B5C38N5 [Cm] by r²SCAN => magnetic moment per atom 0.00 μ_B/atom
Co2NiAs [Cmcm] by r²SCAN => mass density 8.68 g/cm^3, energy relative to competing phases 115 meV/atom, cohesive energy (E_coh) 4.29 eV per atom, N(EF) 0.75 per eV per atom